formula  symmetry  method  remark  energy of mixing from Cd4ZnSTe4 and Cd4ZnSSe4 in the Imm2 structure [meV/atom]
ZnCd4STe2Se2  #5  HSEsol  doubtful: it includes the strain energy of another functional's geometry  8.428
Zn2Cd8S2Te5Se3  #5  LDA  doubtful: it includes the strain energy of another functional's geometry  4.649